CH3 adsorbate layer on the mixed Mo–N termination of β-Mo2N(001), 1.08 nm² cell by RPBE//rev-vdW-DF2 (remark: not checked against measurements; the surface itself rearranges; at best metastable in rev-vdW-DF2; lies above a mixture of thinner and denser layers in rev-vdW-DF2) → mean adsorption energy per adsorbate (negative if bound) (12.0 per nm²) -0.57 eV
an adlayer of PhEt on Mo(321), 1.11 nm² cell, PhEt: ethylbenzene by RPBE//rev-vdW-DF2 (remark: not checked against measurements) → mean adsorption energy per adsorbate (negative if bound) (0.9 per nm²) -0.91 eV, mean adsorption energy per adsorbate (negative if bound) (1.8 per nm²) -0.70 eV, mean adsorption energy per adsorbate (negative if bound) (2.7 per nm²) -0.22 eV, mean adsorption energy per adsorbate (negative if bound) (3.6 per nm²) 0.77 eV
adsorbate layer of NH3 on RuAl(100) with Al termination, 1.07 nm² cell by RPBE//rev-vdW-DF2 (remark: not checked against measurements; at best metastable in rev-vdW-DF2; the program warned about an electronic state) → mean adsorption energy per adsorbate (negative if bound) (8.4 per nm²) -0.08 eV
surface-bound CH3 on the (211) facet of rhodium, 1.07 nm² cell by r2SCAN+rVV10//rev-vdW-DF2 (remark: the surface itself rearranges; at best metastable in rev-vdW-DF2; the slab's lower magnetic state isn't used) → mean adsorption energy per adsorbate (negative if bound) (14.1 per nm²) -1.31 eV
NH3-covered Co/Si-terminated CoSi(100), 1.17 nm² cell by r2SCAN+rVV10//rev-vdW-DF2 (remark: not checked against measurements; the slab's lower magnetic state isn't used) → mean adsorption energy per adsorbate (negative if bound) (0.9 per nm²) -1.38 eV, mean adsorption energy per adsorbate (negative if bound) (3.4 per nm²) -1.19 eV, mean adsorption energy per adsorbate (negative if bound) (5.1 per nm²) -1.05 eV
CH3 adlayer on the Si-terminated (10-11) surface of hexagonal MoSi2, 1.07 nm² cell by optB88-vdW//rev-vdW-DF2 (remark: not checked against measurements; the surface itself rearranges; at best metastable in rev-vdW-DF2) → mean adsorption energy per adsorbate (negative if bound) (12.2 per nm²) -1.78 eV
an adlayer of CO on Al-terminated Al3Ti(110), 1.4 nm² cell by RPBE//rev-vdW-DF2 (remark: not checked against measurements; the surface itself rearranges) → mean adsorption energy per adsorbate (negative if bound) (6.4 per nm²) -0.49 eV, mean adsorption energy per adsorbate (negative if bound) (8.6 per nm²) -0.40 eV
an adlayer of PF3 on Pt(111), 1.29 nm² cell by optB88-vdW//rev-vdW-DF2 → mean adsorption energy per adsorbate (negative if bound) (0.8 per nm²) -1.71 eV, mean adsorption energy per adsorbate (negative if bound) (1.6 per nm²) -1.72 eV, mean adsorption energy per adsorbate (negative if bound) (2.3 per nm²) -1.72 eV, mean adsorption energy per adsorbate (negative if bound) (3.1 per nm²) -1.71 eV, mean adsorption energy per adsorbate (negative if bound) (3.9 per nm²) -1.70 eV, mean adsorption energy per adsorbate (negative if bound) (4.7 per nm²) -1.65 eV
an adlayer of CH3 on Sc/Si-terminated ScSi(010) (axes c < a < b), 1.16 nm² cell by optB88-vdW//rev-vdW-DF2 (remark: not checked against measurements; the surface itself rearranges; at best metastable in rev-vdW-DF2; the program warned about an electronic state) → mean adsorption energy per adsorbate (negative if bound) (12.0 per nm²) -1.43 eV
adlayer of iPr-dad on Al/Co-terminated CoAl(110), 1.6 nm² cell, iPr-dad: 1,4-diisopropyl-1,4-diazabutadiene by RPBE//rev-vdW-DF2 (remark: not checked against measurements; at best metastable in rev-vdW-DF2; a forced packing, past saturation) → mean adsorption energy per adsorbate (negative if bound) (3.1 per nm²) 3.02 eV
AlF-covered Al/Ni-terminated NiAl(110), 0.94 nm² cell by r2SCAN+rVV10//rev-vdW-DF2 (remark: not checked against measurements) → mean adsorption energy per adsorbate (negative if bound) (1.1 per nm²) -2.72 eV, mean adsorption energy per adsorbate (negative if bound) (8.5 per nm²) -3.00 eV, mean adsorption energy per adsorbate (negative if bound) (9.6 per nm²) -2.99 eV, mean adsorption energy per adsorbate (negative if bound) (10.7 per nm²) -2.96 eV
NO/ZrSi2(021) adlayer (Si-terminated substrate, axes c < a < b), 0.92 nm² cell by r2SCAN+rVV10//rev-vdW-DF2 (remark: not checked against measurements; lies above a mixture of thinner and denser layers in rev-vdW-DF2) → mean adsorption energy per adsorbate (negative if bound) (3.3 per nm²) -2.58 eV
adsorbed CH3 layer on the Si-terminated (021) surface of C49-phase TiSi2 (lattice constants a < c < b), 1.36 nm² cell by r2SCAN+rVV10//rev-vdW-DF2 (remark: not checked against measurements; the surface itself rearranges; at best metastable in rev-vdW-DF2; may be far too high, as forms that rebuild the surface were set aside) → mean adsorption energy per adsorbate (negative if bound) (9.6 per nm²) -2.09 eV, mean adsorption energy per adsorbate (negative if bound) (11.1 per nm²) -1.88 eV, mean adsorption energy per adsorbate (negative if bound) (11.8 per nm²) -1.65 eV
tetragonal WSi2(112) slab with Si termination and a NO adsorbate layer, 1.24 nm² cell by RPBE//rev-vdW-DF2 (remark: not checked against measurements; the surface itself rearranges) → mean adsorption energy per adsorbate (negative if bound) (3.2 per nm²) -2.04 eV, mean adsorption energy per adsorbate (negative if bound) (4.8 per nm²) -2.02 eV
an adlayer of NH3 on W(110), 1.14 nm² cell by RPBE//rev-vdW-DF2 (remark: at best metastable in rev-vdW-DF2; the program warned about an electronic state) → mean adsorption energy per adsorbate (negative if bound) (8.8 per nm²) 0.01 eV
NO-covered Co/Si-terminated CoSi2(110), 1.21 nm² cell by optB88-vdW//rev-vdW-DF2 (remark: not checked against measurements; a forced packing, past saturation) → mean adsorption energy per adsorbate (negative if bound) (12.4 per nm²) -1.66 eV
surface-bound CO on the (111) facet of nickel, 0.85 nm² cell by optB88-vdW//rev-vdW-DF2 (remark: not checked against measurements; a forced packing, past saturation) → mean adsorption energy per adsorbate (negative if bound) (15.3 per nm²) -1.32 eV
an adlayer of C6H6 on Al-terminated γ-TiAl(110), 1.37 nm² cell by rev-vdW-DF2 (remark: not checked against measurements; at best metastable in rev-vdW-DF2; a forced packing, past saturation) → mean adsorption energy per adsorbate (negative if bound) (4.4 per nm²) 1.22 eV
adlayer of cod on Si-terminated PtSi(011) (axes b < a < c), 1.58 nm² cell, cod: 1,5-cyclooctadiene by RPBE//rev-vdW-DF2 (remark: not checked against measurements; lies above a mixture of thinner and denser layers in rev-vdW-DF2) → mean adsorption energy per adsorbate (negative if bound) (1.3 per nm²) -0.91 eV
CO-covered Ni/Si-terminated NiSi(111), 1.16 nm² cell by RPBE//rev-vdW-DF2 (remark: not checked against measurements; the surface itself rearranges; at best metastable in rev-vdW-DF2; a forced packing, past saturation) → mean adsorption energy per adsorbate (negative if bound) (12.1 per nm²) -0.02 eV
an adlayer of NH3 on Si-terminated NbSi2(10-12), 1.53 nm² cell by optB88-vdW//rev-vdW-DF2 (remark: not checked against measurements; the surface itself rearranges; at best metastable in rev-vdW-DF2) → mean adsorption energy per adsorbate (negative if bound) (4.6 per nm²) -0.51 eV
adlayer of chd on Ru/Si-terminated CsCl-type RuSi(110), 1.7 nm² cell, chd: 1,3-cyclohexadiene by r2SCAN+rVV10//rev-vdW-DF2 (remark: not checked against measurements) → mean adsorption energy per adsorbate (negative if bound) (0.6 per nm²) -1.63 eV, mean adsorption energy per adsorbate (negative if bound) (1.2 per nm²) -1.56 eV, mean adsorption energy per adsorbate (negative if bound) (1.8 per nm²) -1.41 eV, mean adsorption energy per adsorbate (negative if bound) (2.4 per nm²) -1.24 eV
adsorbate layer of PF3 on Mo3Si(110) with Si termination, 1.35 nm² cell by optB88-vdW//rev-vdW-DF2 (remark: not checked against measurements) → mean adsorption energy per adsorbate (negative if bound) (5.2 per nm²) -1.22 eV, mean adsorption energy per adsorbate (negative if bound) (5.9 per nm²) -1.15 eV
an adlayer of PhEt on Ru(10-15), 1.35 nm² cell, PhEt: ethylbenzene by rev-vdW-DF2 (remark: not checked against measurements) → mean adsorption energy per adsorbate (negative if bound) (0.7 per nm²) -2.69 eV, mean adsorption energy per adsorbate (negative if bound) (1.5 per nm²) -2.60 eV, mean adsorption energy per adsorbate (negative if bound) (2.2 per nm²) -2.30 eV, mean adsorption energy per adsorbate (negative if bound) (3.0 per nm²) -2.07 eV